DFT (LDA) predicts that LiLa2CuO2S2 (P-4m2) has a mean electron effective mass of 0.62 electron masses.
Measurements on AlFe (Pm-3m) find a formation enthalpy of -50 kJ/mol (B2). PET-OMat-S (machine-learned potential) gives AlFe (Pm-3m) a formation energy of -0.33 eV per atom.
DFT-HSE06 predicts that Pb2AgCuS2F2 (P-4m2) has a mean electron effective mass of 0.78 electron masses.
DFT-r2SCAN predicts that Ir2CoPt (P4mm) (+−+− spin arrangement) has a calculated band gap of 0.00 eV.